Computed values

Q: What does HSE06 give for Zn2MgCaO4 (space group I-42m, #121)?
A: The calculated lowest direct bandgap is 3.66 eV and the calculated electronic band gap E_g with SOC included is 3.61 eV.